First-principles data

interstitial oxygen near the interfaces of SiO2 with the two polar faces of GaN, 0.2 Å into the GaN from interface 1, the Ga face, (0001), of GaN against SiO2, bonded to 4 Ga at charge +2, bonded to 3 Ga at charge -2; HISS (remark: one site in one model; includes a wider rearrangement of the stack; the defect moves or rebonds away from this site; its depth differs with its charge; the same calculation in HSE06 missed its lab check); thermodynamic charge-state transition energy (+2/+1) from the valence band top of GaN: 1.42 eV; thermodynamic charge-state transition energy (+1/0) from the valence band top of GaN: 1.77 eV
interstitial hydrogen close to the interface between Al2SiO5 and GaN(0001), 2.5 Å into the amorphous Al2SiO5 from interface 1, the Ga face, (0001), of GaN against Al2SiO5, bonded to 1 O at charge +1, bonded to 1 Al + 1 Si at charge -1; r2SCAN (remark: one site in one model; one charge is only metastable; the same calculation in HSE06 missed its lab check); thermodynamic charge-state transition energy (+1/0) from the valence band top of GaN: 4.49 eV